Calculated properties

Formula	Symmetry	Case	Theory	Remark	Result
Ti5V3C2N2	Cm	(010)-oriented surface, 10.2 Å thick	r2SCAN+rVV10	-	density of states within about 0.2 eV of the Fermi level 0.552 states/eV per atom; spin polarisation near the Fermi level 5.81 %
Sc3In2AlN6	Amm2	-	r2SCAN meta-GGA	-	theoretical widest gap near the Fermi level 1.238 eV; theoretical gap between filled and empty levels 1.238 eV
Na2Li2MgZnTe4	Cm	-	PET-MAD-S 1.6+D3(BJ) (machine-learned potential)	-	transverse speed of sound in a polycrystal 2.022 km/s; elastic Debye temperature 225.3 K
Zr2Sn3S3Se7	P1	neutral V_Sn (site 1 of 3), 30-atom supercell, referenced to the pure elements	DFT-LDA	doubtful: it includes the strain energy of another functional's geometry	formation energy 4.15 eV
Mo2Zn	P-3m1	(10-10)-oriented surface, 11.5 Å thick	r2SCAN+D3(BJ)	-	density of states within about 0.2 eV of the Fermi level 0.730 states/eV per atom
VNi12Ga3	P4/mmm	-	MACE-MPA-0 (machine-learned potential)	-	formation energy -0.30 eV per atom
Ta3Nb3Ga2N2	Cm	-	r2SCAN meta-GGA	-	bulk modulus 231 GPa
HfZr12Zn3	P4/mmm	neutral Hf_Zr (site 1 of 5), 32 atoms per supercell	r2SCAN+rVV10	-	density of states within about 0.4 eV of the Fermi level 0.953 states/eV per atom
Na2FeBr4	Cmmm	Cl_Br (5-fold site), Cl doping level: 25%	r2SCAN+rVV10	-	net spin moment of the cell 4 μB; largest spin moment on one atom 3.622 μB
Mo3VSe8	Pmm2	S_Se (site 2 of 4), S doping level: 3.12%	GFN1-xTB (tight binding)	doubtful: it relaxed to a cell whose proportions differ from the given one's by over 8%	density of states within about 0.4 eV of the Fermi level 0.545 states/eV per atom
Hf2ZrNbN4	I-4m2	neutral V_N (next to 3 Hf, 1 Nb and 2 Zr), 32 atoms per supercell	HSE06 hybrid DFT	-	density of states within about 0.4 eV of the Fermi level 0.312 states/eV per atom
Cs2KRhF6	Fm-3m	Na_K, 1-in-4 replacement	r2SCAN meta-GGA	-	lattice constant a 8.991 Å; mean distance from the doped site to its 6 nearest neighbours 2.477 Å; change in volume per atom -2.302 %
V3Fe	Pm-3n	Mn_Fe, 1-in-8 replacement	GGA-PBEsol	-	substitution energy 0.22 eV
β-WB	Cmcm	C substituting for B, 1 in 14	DFT-LDA	doubtful: it includes the strain energy of another functional's geometry	substitution energy 2.70 eV
YMn7O12	Im-3	neutral V_Mn (4-fold site), 40 atoms per supercell	GGA-PBEsol	not the ground state	density of states within about 0.4 eV of the Fermi level 0.344 states/eV per atom; spin polarisation near the Fermi level 12.90 %; net spin moment of the cell 48.49 μB; largest spin moment on one atom 3.491 μB
IrGeP	Pmn21	-	r2SCAN+SOC	-	volume 15.9 Å³ per atom